Computed values

r2SCAN+rVV10 run on dicobalt hexacarbonyl tert-butylacetylene adsorbed on Si(111), with one H on each top Si atom, associative (non-dissociative) adsorption at 0.87 nm⁻² (remark: not checked against measurements) finished: E_ads (negative for stable adsorption) = -0.65 eV
CCSD(T)-corrected RPA+rSE//r2SCAN+rVV10 run on EtOH adsorbed on α-cristobalite SiO2(101) with 4.9 single silanols per nm², associative (non-dissociative) adsorption at 0.61 nm⁻² (remark: this method missed its lab check) finished: E_ads (negative for stable adsorption) = -0.81 eV